amorphous HfO2 with 6.7 F per nm², Mo(CO)6 adsorbed, 1.19 nm² cell, gas at 10 Pa / transition-state theory on optB88-vdW//r2SCAN+rVV10 (remark: not checked against measurements; includes a rearrangement of the surface; one patch of a glass that a learned potential made; the slab has a lower form) / log₁₀ of the equilibrium fractional surface coverage of the undissociated molecule at 250 °C, reactions excluded -5.6
a-SiO₂ slab with 4.1 surface OH per nm², reaction O-[C3H9Si]* + AlH3(NMe3) → O-AlH2(NMe3)* + [C3H9Si]H (AlH3(NMe3) = trihydrido(trimethylamine)aluminium) at a full inhibitor layer of (dimethylamino)trimethylsilane (bound by SiMe3(NMe2) + H* → SiC3H9* + C2H7N; 2.8 per nm²), less one molecule per cell,, A = 1.45 nm², P = 10 Pa / transition-state theory on r2SCAN+rVV10 (remark: not checked against measurements; from a constrained structure, not a true saddle; one patch of a glass that a learned potential made; the slab has a lower form; with estimated vibrations) / log10 of net reaction events per site per second at 150 °C, disregarding competing reactions -5.8 / log10 of net reaction events per site per second at 250 °C, disregarding competing reactions -4.9 / log10 of net reaction events per site per second at 350 °C, disregarding competing reactions -4.3